DFT results

PBE0-D3(BJ)//ωB97X-D3(BJ) gives the gas-phase dissociative electron attachment e⁻ + InEtCl2 → InCl2 + C2H5⁻ (remark: not checked against measurements) a thermochemical threshold energy at 0 K of 2.75 eV. CCSD(T)//ωB97X-D3(BJ) gives the gas-phase dissociative ionization e⁻ + HfCpCl → HfCp⁺ + Cl + 2 e⁻ (remark: not checked against measurements; a ground state's spin is unsure) a thermochemical threshold energy at 0 K of 11.48 eV.